Computed values

CaGdMg6 in Fm-3m | DFT-r2SCAN | K0 36 GPa
hexagonal Laves phase YbOs2, non-spin-polarized | DFT-r2SCAN | K0 221 GPa